Computed values

crystal	symmetry	system	theory	remark	result
kesterite CZGeS	-	Be_Cu (site 1 of 2), 1 out of 8	DFT-r2SCAN	-	unit-cell edge length a 5.316 angstrom; lattice parameter c 10.49 angstrom; mean distance between the dopant and its 4 nearest neighbours 2.154 angstrom; change in average atomic volume -0.004 %
SrNi2As2O8	R-3	neutral Vac_Ni, 52-atom simulation cell, with respect to the elemental phases	DFT-PBEsol	-	formation energy E_f 1.64 eV
ordered WSe0.5Te1.5	Pmc21	atomically thin sheet, 3-layer	rVV10	-	theoretical E_gap 0.63 eV
RhCu5Al6(010)	Cmmm	6.3 Å thin film	DFT-r2SCAN	doubtful	DOS within ~0.2 eV of E_F 0.271 states/eV per atom
YCuSi3(110)	P2/m	8.4 Å thin film	DFT-HSE06	-	DOS within ~0.2 eV of E_F 0.159 states/eV per atom
AuBiOSe	P21	N_O (site 1 of 2), 1 out of 8	BEEF-vdW	-	theoretical max. energy gap near E_F 0.720 eV; theoretical energy gap between occupied and unoccupied states 0.000 eV
Ti4Nb3Pt2	P-3m1	-	DFT-r2SCAN	-	formation energy per atom -0.54 eV atom⁻¹
Ca3MgCuSe5	Imm2	-	DFT-r2SCAN	-	DOS within ~0.4 eV of E_F 0.413 states/eV per atom
MgY2(001)	Cmcm	10.8 Å thin film	DFT-HSE06	-	theoretical E_gap 0.00 eV
Hf2S3Se	P3m1	neutral S-on-Se antisite, 24-atom cell	HSE06+D3(BJ)	-	theoretical max. energy gap near E_F 1.534 eV; theoretical energy gap between occupied and unoccupied states 1.534 eV
TiPt2Ga(10-10)	P63/mmc	10.9 Å thin film	DFT-r2SCAN	-	work function 4.28 eV
Pb7F12Cl2	P-6	neutral Vac_Pb (next to 7 F), 42-atom simulation cell, with respect to the elemental phases	DFT-PBEsol	doubtful: two programs disagree under PBEsol	formation energy E_f 5.30 eV
Pd2CuSn	P4/mmm	neutral Vac_Cu, supercell of 32 atoms	DFT-HSE06	-	DOS within ~0.4 eV of E_F 0.276 states/eV per atom
HoSF	P4/nmm	(100) surface, 3.7 Å film	DFT-PBEsol	-	E_vac − E_VBM 6.10 eV
Sc2ZnAl3	P63/mmc	Cu_Zn, 1 out of 6	r2SCAN+D3(BJ)	-	DOS within ~0.4 eV of E_F 0.646 states/eV per atom
Cu3AsSe4	Pmn21	-	DFT-r2SCAN	-	DOS within ~0.4 eV of E_F 0.299 states/eV per atom